First-principles data

Crystal; Symmetry; Method; Energy above the convex hull [meV atom⁻¹]; Cohesive energy [eV atom⁻¹]; ρ [g/cc]
RbCl₂F₇; P1̄; r2SCAN; 3; 2.14; 2.88